Calculated properties

* monoclinic Rb<sub>2</sub>NaFe<sub>2</sub>S<sub>4</sub> (C2/m): r²SCAN computed direct band gap 1.46 eV